Simulation summary

LDA run on PbAlTe₃ (space group P-31m, no. 162) (remark: without LO-TO splitting) finished: maximum zone-center phonon frequency (no LO-TO splitting) = 257 1/cm